{"formula": "SnZnCdO₄", "sg": "#74", "case": "+1.6% biaxial strain parallel to (010), zero out-of-plane strain", "xc": "GGA-PBEsol", "direction-averaged in-plane stress σ_ip (positive for tension) [GPa]": 4.367}
{"formula": "copper gallium oxide", "sg": "#107", "case": "under 8 GPa", "xc": "DFT-LDA", "calculated E_gap [eV]": 0.00, "measured": "CuGaO2 (delafossite) at ambient pressure: optical gap 3.6 eV (direct absorption edge)"}
{"formula": "cesium hexachloroplatinate", "sg": "#225", "case": "uniaxially strained by +1.5% along [001], zero transverse strain", "xc": "GGA-PBE", "static dielectric constant ε_0": 6.3}
{"formula": "ordered Sn₀.₅Ge₀.₅O", "sg": "#129", "xc": "rVV10", "remark": "without LO-TO splitting", "highest Γ-point phonon frequency [1/cm]": 506}
{"formula": "ordered AlAs₀.₅P₀.₅", "sg": "#115", "case": "uniaxially strained by +3% along [001], zero transverse strain", "xc": "DFT-LDA", "lowest Γ-point phonon frequency excluding acoustic modes (imaginary reported as negative) [1/cm]": 121.0, "mean high-frequency relative permittivity": 9.073}
{"formula": "InSc₃YN₅", "sg": "#160", "xc": "SevenNet-0 (machine-learned potential)", "G_H [GPa]": 86.48, "Hill-averaged Young's modulus [GPa]": 223.4, "second-order elastic constant C11 [GPa]": 307.5, "second-order elastic constant C12 [GPa]": 126.8, "second-order elastic constant C13 [GPa]": 110.6, "second-order elastic constant C33 [GPa]": 298.1}
{"formula": "AlGa₆InN₈", "sg": "#6", "case": "-1% (010) biaxial strain", "xc": "GFN1-xTB (tight binding)", "mean atomic volume [Å3/atom]": 13.2}
{"formula": "CsCl-type AlPt", "xc": "GGA-PBE", "remark": "without LO-TO splitting", "highest Γ-point phonon frequency [1/cm]": 211}